{"formula": "beta-MoB", "case": "under biaxial strain of -0.5% in the (010) plane", "xc": "LAK", "DOS within ~0.2 eV of EF [states/eV per atom]": 0.431, "mean magnitude of the group velocity on the Fermi surface [10⁵ m/s]": 6.038, "strain energy [meV atom⁻¹]": 0.952, "average of the two in-plane principal stresses (tension taken as positive) [GPa]": -2.771}
{"formula": "Pb4PBiO", "sg": "I4mm, tetragonal", "xc": "HLE17", "DOS within ~0.2 eV of EF [states/eV per atom]": 0.118}
{"formula": "BaAgZn2", "sg": "Fm-3m, cubic", "xc": "r2SCAN meta-GGA", "DOS within ~0.2 eV of EF [states/eV per atom]": 0.844, "mean magnitude of the group velocity on the Fermi surface [10⁵ m/s]": 4.381, "isotropically averaged Drude plasma energy [eV]": 4.645, "orientation-averaged ρλ product [10⁻¹⁶ Ω m²]": 10.95}
{"formula": "V3HfCN3", "sg": "I4mm", "case": "on the lattice of Ti3HfCN3", "xc": "r²SCAN+D3(BJ)", "DOS within ~0.2 eV of EF [states/eV per atom]": 0.595, "spin polarization near EF [%]": 50.23, "largest on-site spin moment [μ_B]": 1.190}
{"formula": "Ge4C", "sg": "C2/m", "xc": "HSE06 hybrid DFT", "DOS within ~0.2 eV of EF [states/eV per atom]": 0.025}
{"formula": "HfW2SiC4", "sg": "P3m1, trigonal", "xc": "WC", "DOS within ~0.2 eV of EF [states/eV per atom]": 0.233}
{"formula": "Fe2Co", "sg": "P-3m1, trigonal", "case": "under biaxial strain of -3% in the (0001) plane", "xc": "r²SCAN+rVV10", "DOS within ~0.2 eV of EF [states/eV per atom]": 0.297, "spin polarization near EF [%]": -18.77, "largest on-site spin moment [μ_B]": 2.929}
{"formula": "ScRhPtAu", "sg": "Pmmm, orthorhombic", "xc": "rev-vdW-DF2", "DOS within ~0.2 eV of EF [states/eV per atom]": 0.814, "mean magnitude of the group velocity on the Fermi surface [10⁵ m/s]": 3.228}
{"formula": "Hf2TaSe4Te2", "sg": "P3m1, trigonal", "case": "under uniaxial strain of +0.5% in the [1-100] direction", "xc": "DFT-LDA", "DOS within ~0.2 eV of EF [states/eV per atom]": 0.396}
{"formula": "Bi2AsN", "sg": "P4/mmm, tetragonal", "xc": "PBEsol+SOC", "DOS within ~0.2 eV of EF [states/eV per atom]": 0.228}
{"formula": "CdSnS2", "sg": "P4/mmm, tetragonal", "xc": "optB88-vdW", "DOS within ~0.2 eV of EF [states/eV per atom]": 0.173, "mean magnitude of the group velocity on the Fermi surface [10⁵ m/s]": 7.258}
{"formula": "ZrTi2AgN", "sg": "P4/mmm, tetragonal", "case": "under uniaxial strain of -1% in the [110] direction", "xc": "r²SCAN+D3(BJ)+SOC", "DOS within ~0.2 eV of EF [states/eV per atom]": 0.793, "strain energy [meV atom⁻¹]": 1.202, "applied uniaxial stress (σ > 0 for tension) [GPa]": -2.493}
{"formula": "ScRhPt2", "sg": "P4/mmm, tetragonal", "case": "uniaxial ε_[100] = +2%, ε⊥ = 0", "xc": "optB88-vdW", "DOS within ~0.2 eV of EF [states/eV per atom]": 0.933, "mean magnitude of the group velocity on the Fermi surface [10⁵ m/s]": 3.893, "strain energy [meV atom⁻¹]": 5.750, "applied uniaxial stress (σ > 0 for tension) [GPa]": 5.613}
{"formula": "Mn3Ge", "sg": "I4/mmm, tetragonal", "case": "under biaxial strain of +1% in the (100) plane", "xc": "EV93", "remark": "not the ground state", "DOS within ~0.2 eV of EF [states/eV per atom]": 0.554, "mean magnitude of the group velocity on the Fermi surface [10⁵ m/s]": 2.915, "spin polarization near EF [%]": -30.28, "largest on-site spin moment [μ_B]": 2.039, "observed": "unstrained Mn3Ge (D0_22, I4/mmm): ordered moment 3.4 μB (for Mn, 298 K, composition Mn3.4Ge, site I)"}
{"formula": "MoSbBi", "sg": "I4/mmm, tetragonal", "case": "under biaxial strain of +1% in the (001) plane", "xc": "r²SCAN+D3(BJ)", "DOS within ~0.2 eV of EF [states/eV per atom]": 0.517, "strain energy [meV atom⁻¹]": 1.601, "average of the two in-plane principal stresses (tension taken as positive) [GPa]": 1.123}
{"formula": "CaLi2", "sg": "Fd-3m", "xc": "AM05", "DOS within ~0.2 eV of EF [states/eV per atom]": 0.809}
{"formula": "ScTaP", "sg": "P4/nmm", "xc": "rVV10", "DOS within ~0.2 eV of EF [states/eV per atom]": 0.518}
{"formula": "NbSi2", "sg": "Cmcm, orthorhombic", "xc": "rSCAN", "DOS within ~0.2 eV of EF [states/eV per atom]": 0.376}
{"formula": "VPd3", "sg": "Pm-3m", "case": "+0.75% uniaxial strain along [111]", "xc": "WC", "remark": "not the ground state", "DOS within ~0.2 eV of EF [states/eV per atom]": 1.207, "mean magnitude of the group velocity on the Fermi surface [10⁵ m/s]": 2.175, "spin polarization near EF [%]": 88.01, "largest on-site spin moment [μ_B]": 1.312}
{"formula": "ZrZnCu4", "sg": "F-43m, cubic", "case": "using the ZrAuCu4 cell parameters", "xc": "DFT (PBEsol)", "DOS within ~0.2 eV of EF [states/eV per atom]": 0.277}
{"formula": "SrCd3Ga", "sg": "I4mm, tetragonal", "xc": "r²SCAN+D3(BJ)", "DOS within ~0.2 eV of EF [states/eV per atom]": 0.428}
{"formula": "V2NbMoSi4", "sg": "Pmm2, orthorhombic", "xc": "HISS", "DOS within ~0.2 eV of EF [states/eV per atom]": 0.328}
{"formula": "PtPbPO6", "sg": "P312, trigonal", "xc": "DFT (PBEsol)", "DOS within ~0.2 eV of EF [states/eV per atom]": 0.713, "VRH shear modulus G [GPa]": 47.27, "E_VRH [GPa]": 119.3, "C11 [GPa]": 254.5, "C12 [GPa]": 131.9, "C13 [GPa]": 42.25}
{"formula": "TiPdPt", "sg": "P63/mmc, hexagonal", "xc": "WC+SOC", "DOS within ~0.2 eV of EF [states/eV per atom]": 0.756}
{"formula": "MgHfRuPt", "sg": "F-43m, cubic", "xc": "DFT (PBEsol)", "DOS within ~0.2 eV of EF [states/eV per atom]": 0.150, "mean magnitude of the group velocity on the Fermi surface [10⁵ m/s]": 4.757, "VRH shear modulus G [GPa]": 84.27, "E_VRH [GPa]": 218.7, "C11 [GPa]": 276.1, "C12 [GPa]": 132.2}
{"formula": "Ta2PtAg3", "sg": "R-3m, rhombohedral", "xc": "r2SCAN meta-GGA", "DOS within ~0.2 eV of EF [states/eV per atom]": 1.192}
{"formula": "NiSi", "sg": "C2/m, monoclinic", "xc": "HSE06 hybrid DFT", "DOS within ~0.2 eV of EF [states/eV per atom]": 0.294, "mean magnitude of the group velocity on the Fermi surface [10⁵ m/s]": 10.46}
{"formula": "IrOI2", "sg": "Immm, orthorhombic", "xc": "optB88-vdW", "DOS within ~0.2 eV of EF [states/eV per atom]": 0.719, "mean magnitude of the group velocity on the Fermi surface [10⁵ m/s]": 4.530}
{"formula": "GeSe2", "sg": "P63mc", "case": "on the lattice of SnSe2", "xc": "optB88-vdW", "DOS within ~0.2 eV of EF [states/eV per atom]": 0.391}
{"formula": "rock-salt SnAs", "sg": "Fm-3m, cubic", "case": "under 1 GPa pressure", "xc": "DFT (PBEsol)", "DOS within ~0.2 eV of EF [states/eV per atom]": 0.308, "mean magnitude of the group velocity on the Fermi surface [10⁵ m/s]": 15.23, "VRH shear modulus G [GPa]": 36.75, "E_VRH [GPa]": 95.38, "C11 [GPa]": 172.9, "C12 [GPa]": 31.33}
{"formula": "Y2PtPd", "sg": "Fm-3m, cubic", "xc": "vdW-DF3-opt2", "DOS within ~0.2 eV of EF [states/eV per atom]": 0.582, "mean magnitude of the group velocity on the Fermi surface [10⁵ m/s]": 6.512}
{"formula": "W5NbRh2", "sg": "P-4m2", "xc": "DFT-LDA", "DOS within ~0.2 eV of EF [states/eV per atom]": 1.211}